DFT results

r2SCAN+D3(BJ) run on TaNbAgF12 (P1) finished: mean distance from Nb to its 6 nearest neighbours = 1.917 Å
r2SCAN+D3(BJ) run on TaNbWVS8 (Pmm2) finished: mean distance from Nb to its 6 nearest neighbours = 2.457 Å
HSE run on Ta3NbSn2O12 (P1) finished: mean distance from Nb to its 6 nearest neighbours = 2.008 Å